Computed values

Co-Ag compound CoAg3 (space group P-6m2, No. 187), (0001) plane strained biaxially by +1% by EAM (force field) → ΔE vs. the undeformed cell 2.091 meV/atom, mean in-plane stress (negative in compression) 2.079 GPa
SnSSe (space group R3m, No. 160), uniaxial strain ε = +0.8% along [1-100] by DFT (PBEsol) → ΔE vs. the undeformed cell 0.294 meV/atom, uniaxial stress (tension positive) 0.504 GPa